Relaxed structures from a DFT study of Sc on Si's site next to vanadium (V, which isn't a vacancy) on Si's site in SiC (P63mc); 4H polytype, on the quasi-cubic site of Si and the quasi-cubic site of Si

They can include metastable forms, forms that only their symmetry keeps from distorting, and reference structures, such as a clean host or a free molecule. Many lattices were held, and may come from another functional. Learned potentials proposed many of the starting structures, and made any amorphous part.

A supercell with the defect (80 C, 1 Sc, 78 Si and 1 V atoms, charge -1, net moment 1 μB), relaxed in HSE06:
160
Lattice="-6.1558 10.6622 0 7.6948 -2.6655 -10.0772 -12.3116 -5.3311 0" pbc="T T T"
C -6.158 -5.325 -8.185
C -3.084 -5.329 -8.187
C -7.695 -2.667 -8.186
C -4.616 -2.662 -8.189
C -1.539 -2.662 -8.186
C 1.539 -2.664 -8.19
C 4.618 -2.663 -8.19
C -9.229 -0.001 -8.188
C -6.156 -0.003 -8.187
C -3.074 0.003 -8.188
C 0.004 0.003 -8.185
C 3.076 -0.002 -8.191
C -10.776 2.666 -8.188
C -7.701 2.666 -8.192
C -1.532 2.667 -8.185
C 1.541 2.667 -8.188
C -6.161 5.338 -8.191
C 0.005 5.331 -8.187
C -4.626 2.676 -8.127
C -3.075 5.334 -8.022
Si -4.621 -6.22 -7.561
Si -6.154 -3.551 -7.555
Si -3.079 -3.551 -7.559
Si 0.002 -3.554 -7.561
Si -7.694 -0.889 -7.559
Si -4.614 -0.886 -7.558
Si -1.537 -0.885 -7.559
Si 1.537 -0.893 -7.558
Si 4.614 -0.891 -7.564
Si -9.236 1.777 -7.561
Si -6.158 1.778 -7.555
Si -3.08 1.786 -7.562
Si 0.001 1.778 -7.554
Si 3.075 1.774 -7.561
Si -7.693 4.445 -7.566
Si 1.539 4.445 -7.559
Si -0.005 7.106 -7.56
Si -1.543 4.449 -7.536
Si -4.614 4.454 -7.527
Si -3.078 7.102 -7.54
C -7.702 -6.22 -5.67
C -9.24 -3.557 -5.669
C -6.155 -3.551 -5.659
C -3.081 -3.552 -5.661
C -10.77 -0.889 -5.661
C -7.696 -0.889 -5.667
C -4.617 -0.888 -5.661
C -1.54 -0.888 -5.665
C 1.533 -0.889 -5.662
C -12.314 1.776 -5.661
C -9.235 1.775 -5.666
C -6.165 1.774 -5.662
C -3.075 1.782 -5.662
C 0 1.775 -5.658
C -10.777 4.442 -5.667
C -7.693 4.439 -5.672
C -6.153 7.107 -5.665
C -4.635 4.443 -5.63
C -1.523 4.435 -5.637
C -3.081 7.126 -5.643
Si -6.166 -5.334 -5.05
Si -9.227 5.327 -5.056
Si -7.702 -2.666 -5.05
Si -4.616 -2.662 -5.02
Si -1.533 -2.667 -5.046
Si -12.307 0 -5.031
Si -9.231 0.001 -5.039
Si -6.158 0.005 -5.045
Si -3.077 0.009 -5.046
Si -0.003 0 -5.037
Si 3.072 -0.002 -5.044
Si -10.772 2.664 -5.045
Si -7.695 2.665 -5.042
Si -4.622 2.666 -5.039
Si -1.536 2.666 -5.03
Si 1.537 2.666 -5.039
Si -6.159 5.332 -5.031
Si -3.078 5.334 -5.048
Si -4.617 7.999 -5.033
Si -1.543 7.999 -5.039
C -9.244 -5.335 -3.156
C -7.712 -2.666 -3.175
C -6.156 0.011 -3.17
C -3.077 0.012 -3.167
C -13.854 2.659 -3.156
C -10.763 2.663 -3.159
C -7.691 2.665 -3.155
C -12.333 5.318 -3.166
C -9.217 5.318 -3.18
C -7.682 7.989 -3.167
C -10.779 -2.666 -3.149
C -4.618 -2.665 -3.11
C -12.307 0.004 -3.142
C -9.231 0 -3.15
C -0.005 -0.002 -3.147
C -4.617 2.662 -3.148
C -1.539 2.666 -3.144
C -6.157 5.331 -3.144
C -3.077 5.329 -3.15
C -4.616 7.995 -3.145
Si -10.767 6.172 -2.56
Si -10.779 -4.443 -2.518
Si -7.713 -4.432 -2.534
Si -12.315 -1.774 -2.516
Si -9.242 -1.776 -2.517
Si -6.197 -1.755 -2.529
Si -3.036 -1.754 -2.524
Si -13.852 0.886 -2.519
Si -10.767 0.89 -2.516
Si -7.691 0.892 -2.518
Si -4.616 0.885 -2.523
Si -1.541 0.893 -2.513
Si -12.309 3.53 -2.533
Si -15.386 3.552 -2.521
Si -9.225 3.551 -2.522
Si -6.153 3.553 -2.52
Si -3.079 3.553 -2.52
Si -7.693 6.22 -2.522
Si -4.613 6.218 -2.519
Si -6.151 8.882 -2.514
C -6.349 -1.666 -0.703
C -12.303 3.428 -0.668
C -10.723 5.951 -0.744
C -13.943 6.279 -0.659
C -9.037 8.993 -0.698
C -10.793 -4.44 -0.623
C -12.322 -1.765 -0.621
C -9.289 -1.764 -0.622
C -13.86 0.873 -0.622
C -10.764 0.878 -0.622
C -7.705 0.914 -0.622
C -4.616 0.884 -0.627
C -1.525 0.927 -0.619
C -9.202 3.521 -0.625
C -15.374 3.553 -0.624
C -6.148 3.554 -0.623
C -3.083 3.552 -0.622
C -7.678 6.22 -0.624
C -4.607 6.219 -0.622
C -6.11 8.884 -0.619
V -12.338 5.297 -0.05
Sc -10.78 7.963 -0.089
Si -13.851 -2.65 -0.001
Si -10.798 -2.662 -0.001
Si -7.743 -2.63 -0.015
Si -12.31 0.004 -0.003
Si -9.234 0.002 -0.002
Si -6.18 0.012 -0.012
Si -3.051 0.014 -0.012
Si -0.008 0 -0.003
Si -13.851 2.645 -0.002
Si -10.755 2.65 -0.005
Si -16.907 2.664 -0.002
Si -7.684 2.661 0.001
Si -4.617 2.658 -0.006
Si -15.41 5.335 -0.006
Si -9.198 5.285 -0.001
Si -6.147 5.331 -0.003
Si -3.081 5.321 -0.001
Si -7.66 8.012 -0.011
